Simulation summary

## SiIN(C(CH3)(NCH(CH3)2))(CH(CH3)2)(ad) on the (111) face of NiSi ending in a mixed Ni–Si layer
r²SCAN+rVV10//rev-vdW-DF2 results
remark: the same calculation in rev-vdW-DF2 missed its lab check; the surface itself rearranges
formation energy with gas-phase CH4, NH3, SiH4, HI and H2 molecules as reference: 3.99 eV

## e + HfF4(pyridine) → HfF3(pyridine) + F⁻ (dissociative attachment, gas phase), py: pyridine
PBE0-D3(BJ)//ωB97X-D3(BJ) results
remark: not checked against measurements
Eth (thermochemical, 0 K): 3.12 eV

## amorphous In-Ga-Zn-O (In:Ga:Zn = 4:1:1), O atom (neighbours Ga at 1.90 Å (which has 5 O), In at 2.12 Å (5 O), In at 2.17 Å (5 O), In at 2.35 Å (5 O); 3.16 Å from the defect) at an O vacancy (charge +2; the missing O was bonded to 2 In and 2 Zn; nearest metals In at 2.0 Å, Zn at 2.4 Å, In at 2.7 Å, Zn at 2.8 Å and In at 3.4 Å), 1 eV broadening applied, energy calibrant: measured ZnO peak
LAK with a full core hole on r²SCAN geometries results
remark: not checked against measurements; a learned potential made the glass; includes a lasting rearrangement of the glass
σ_peak (O K-edge absorption, 1st of 3 peaks): 0.95 Mb
maximum cross-section σ_max of O K-edge absorption peak 2 of 3: 0.64 Mb
O K-edge NEXAFS cross section at the 3rd of 3 maxima: 0.66 Mb

## amorphous In-Ga-Zn-O (In:Ga:Zn = 1:2:1), O atom (bonded to 2 In and 1 Ga; to 3 In and 1 Ga without the defect; 2.20 Å from the defect) at an O vacancy (charge +2; the missing O was bonded to 3 In; nearest metals In at 2.3 Å, In at 2.5 Å, In at 2.7 Å, Ga at 3.3 Å and Ga at 3.9 Å)
LAK on r²SCAN geometries results
remark: such values missed their lab check; a learned potential made the glass
¹⁷O NMR quadrupolar coupling parameter C_Q: 5.26 MHz

## Si-doped m-HfO2 (P21/c), 6.25 cat% Si, fully relaxed, single Hf30Si2O64 SQS
PBEsol results
⟨ε^S⟩, static relative permittivity: 18.0
lowest principal clamped static permittivity ε^S: 15.6
intermediate principal static dielectric constant (strain-clamped): 18.3
largest principal static dielectric constant at fixed strain: 20.1

## wurtzite AlN in P63mc, Be on Al's site next to a vacancy of Al, net spin 1 μB at charge +1 and 0 μB at charge 0, in a metastable form at charge 0
HISS results
remark: the same atoms are lower as another defect; such values missed their lab check
photon energy of vertical emission on electron capture at charge +1, if radiative: 3.62 eV
vertical optical transition energy for electron ionization at q = 0: 5.45 eV
Eem for hole capture at q = 0 (vertical, if radiative): 1.17 eV
optical ionization energy (vertical) for hole detrapping from charge +1: 3.00 eV

## Co (0001), bare, inhibitor layer of acetic acid (bound by AcOH → C2H3O2* + ½ H2), simulation cell cross-section 1.47 nm²
RPBE//r²SCAN+rVV10 results
remark: r2SCAN+rVV10 missed its lab check on layers' densities and losses
saturation coverage θ_sat (filled until no sites remain or further molecules gain over 0.9 eV less than the first): 5.4 molecules per nm²

## amorphous Al2O3 with 7.2 OH/nm², bis(ethylcyclopentadienyl)ruthenium adsorbed on a full inhibitor layer of butylphosphonic acid (bound by BuPO3H2 + OH* → PC4H10O3* + H2O; 5.4 per nm²), simulation cell cross-section 1.11 nm²
transition-state theory on ωB97M-V//r²SCAN+rVV10 results
remark: not checked against measurements; one patch of a glass that a learned potential made; the reference layer relaxed to a lower form; the slab has a lower form; with estimated vibrations
Arrhenius Ea for molecular desorption at 250 °C: 0.74 eV
lg(k_des/s⁻¹), molecular desorption, T = 150 °C: 9.4
lg(k_des/s⁻¹), molecular desorption, T = 250 °C: 11.1
lg(k_des/s⁻¹), molecular desorption, T = 350 °C: 12.2

## gaseous Rh(O)H2, name: dihydridooxorhodium
binary-encounter-Bethe (BEB) theory on Hartree-Fock orbitals with an ωB97M-V threshold results
remark: not checked against measurements; Hartree-Fock's electronic state may differ from DFT's
maximum total electron ionization cross section σ_max: 7.00 Å²
electron energy at the peak of the ionisation cross section: 88 eV

## the gas-phase dissociative electron attachment e⁻ + BH3 → BH2 + H⁻
CCSD(T)//ωB97X-D3(BJ) results
remark: not checked against measurements
Eth (thermochemical, 0 K): 3.75 eV

## solution-phase process Si(NH2)3(NHSi(NH2)3) + H2O → Si(NH2)4 + Si(OH)(NH2)3 (solvent: water), in pure water, 1 M undissociated molecules, continuum solvation only
r²SCAN-D4/SMD//B3LYP-D4 results
remark: checked against only a few measurements
ΔG of reaction (25 °C): -46.1 kJ mol⁻¹

## amorphous ternary oxide containing indium and gallium in a mole ratio of 1 to 5, O atom (bonded to 3 Ga; 2.44 Å from the defect) at an O vacancy holding two H (charge +2; as one H on metal and a hydroxyl; the missing O was bonded to 3 Ga; nearest metals Ga at 2.0 Å, Ga at 2.2 Å, Ga at 2.6 Å, Ga at 3.2 Å and Ga at 3.4 Å)
r2SCAN results
remark: such values missed their lab check; a learned potential made the glass
¹⁷O NMR quadrupolar coupling parameter C_Q: 6.90 MHz
η (EFG): 0.16

## adsorbed BH3 on amorphous SiO2 at an OH coverage of 4.1 groups per nm², molecular adsorption, coverage 0.69 nm⁻²
ωB97M-V//r²SCAN+rVV10 results
remark: the same calculation in r2SCAN+rVV10 missed its lab check; one small patch, and a learned potential made the glass; counts from the monomer, though the vapour can be largely dimers; the surface is metastable, as it has a lower form; at best metastable, as a reacted form is lower in r2SCAN+rVV10
adsorption energy, negative when adsorption is favourable: -0.91 eV

## one H2O molecule on free-standing pristine monolayer InSe
HSE06-D3(BJ) on r²SCAN+rVV10 geometries results
remark: r2SCAN+rVV10 missed its lab check on the few such cases measured; bonds of the sheet break open; an electronic state is unsure; partly strain, at r2SCAN+rVV10's lattice constant
maximum energy along the penetration path relative to the in-pore well: 0.73 eV

## Al(CH3O)I2* → Al(CH3O)I* + I* on the Al-terminated Al3Ta(110) surface
harmonic transition-state theory on RPBE//rev-vdW-DF2 results
log10 of the forward rate coefficient in s⁻¹ at 200 °C: 8.6
log10 of the forward rate coefficient in s⁻¹ at 300 °C: 9.3
log10 of the forward rate coefficient in s⁻¹ at 400 °C: 9.8
log10(k_rev/s⁻¹) at 300 °C, per site at unit coverages: 11.6
common logarithm of the reaction probability per molecule striking the surface from the gas at 300 °C: 0.0

## diamond cubic Si in Fd-3m, B on Si's site next to In on Si's site, net spin 1 μB at charge -1 and 0 μB at charge -2
HSE06 results
remark: the pair isn't bound at some charges; from an extrapolated curve; such barriers missed their lab check, and real ones can be far lower
height of the crossing point above the initial-state minimum in the configuration coordinate diagram, hole capture at q = -2: 0.72 eV